With GW (G0W0 from PBEsol), we obtain for Ba<sub>2</sub>F<sub>2</sub>BrCl (P4mm) (m/n superlattice, m = 1, n = 1) a computed E<sub>g</sub> of 7.5 eV.
With r²SCAN, we obtain for SiGe (Pmma) (4 + 4 superlattice) a computed E<sub>g</sub> of 0.5 eV. In the lab, Si0.5Ge0.5 (alloy, amorphous) shows an optical gap of 1.43 eV (film, hydrogenated a-Si,Ge:H, about 50 at.% Ge, magnetron sputtered, Tauc plot).
With PBEsol0, we obtain for tungsten(IV) sulfide (WS<sub>2</sub>) (P6<sub>3</sub>/mmc) a computed E<sub>g</sub> of 2.1 eV. Experiment gives it a band gap of 1.4 eV (bulk, indirect).
With HSE06, we obtain for a 2D sheet of boron antimonide (BSb) (180°-twisted bilayer, Sb-on-Sb stacking) a computed E<sub>g</sub> of 0.0 eV.
With PBEsol, we obtain for In4P2SbAs (P-4m2) (2 + 2 superlattice) a computed E<sub>g</sub> of 0.0 eV.
With HSE06@PBE, we obtain for a 2D sheet of WSeTe (two monolayers stacked with a 180° twist, tellurium above selenium) a computed E<sub>g</sub> of 1.3 eV.
Calculations on ordered Ba<sub>0.5</sub>Sr<sub>0.5</sub>TiO<sub>3</sub> (Fm-3m) (m/n superlattice, m = 1, n = 1) with GW (G0W0 from PBE) yield a computed E<sub>g</sub> of 3.2 eV. Measurements on Ba0.5Sr0.5TiO3 (alloy, Pm-3m) find an optical gap of 3.05 eV (film, spin-coated at 5500 rpm on Si, annealed at 850 C, Tauc plot from reflectance).
With PBE+D3, we obtain for InGa2PSb2 (P3m1) a computed E<sub>g</sub> of 0.0 eV.
With HSE06, we obtain for a sheet of SnS2 (two layers, parallel, S over Sn) a computed E<sub>g</sub> of 2.2 eV.
With SCAN, we obtain for AuNiPdGe (gold nickel palladium germanide) (P3m1) a computed E<sub>g</sub> of 0.0 eV.
With PBE, we obtain for ordered Mg<sub>0.5</sub>Cd<sub>0.5</sub>Te (P-4m2) a computed E<sub>g</sub> of 1.5 eV.
With r²SCAN, we obtain for L21 Co<sub>2</sub>MnTi (remark: doubtful) a computed E<sub>g</sub> of 0.0 eV.
Calculations on GeZrO<sub>4</sub> (Pc) with PBE yield a computed E<sub>g</sub> of 3.4 eV.
Calculations on MoTeSe (R3m) with B3PW91 yield a computed E<sub>g</sub> of 1.5 eV.
Calculations on YNbO4 (P2/c) with PBE yield a computed E<sub>g</sub> of 3.4 eV. Experiment gives YNbO4 (C2/c) a band gap of 4.1 eV.
With r²SCAN, we obtain for a 2D sheet of tungsten(IV) telluride (WTe<sub>2</sub>) a computed E<sub>g</sub> of 1.2 eV.
Calculations on hcp titanium with WC yield a computed E<sub>g</sub> of 0.0 eV. Experiment gives Ti (P63/mmc) a band gap of 0 eV (a metal, no gap).
Calculations on In4Ga2Sb3As3 (Pmn21) (2 + 2 superlattice) with r²SCAN yield a computed E<sub>g</sub> of 0.0 eV.
With mBJ, we obtain for ScInAlN3 (P3m1) a computed E<sub>g</sub> of 2.6 eV.
With PBEsol, we obtain for Y<sub>2</sub>Fe<sub>2</sub>CuNi<sub>6</sub>Pt (P-6m2) (m/n superlattice, m = 1, n = 1) a computed E<sub>g</sub> of 0.0 eV.
With PBEsol, we obtain for ordered In<sub>0.25</sub>Ga<sub>0.5</sub>Al<sub>0.25</sub>P (Pm) a computed E<sub>g</sub> of 1.1 eV.
Calculations on L10 AgPd (P4/mmm) (m/n superlattice, m = 1, n = 1) with LDA yield a computed E<sub>g</sub> of 0.0 eV.
Calculations on ordered Sn<sub>0.25</sub>Si<sub>0.25</sub>Ge<sub>0.5</sub> (P3m1) with PBEsol yield a computed E<sub>g</sub> of 0.0 eV.
With HSE06@PBE, we obtain for LaLuTa<sub>2</sub>O<sub>8</sub> (lanthanum lutetium tantalum oxide) (P-1) (m/n superlattice, m = 2, n = 2) a computed E<sub>g</sub> of 6.0 eV.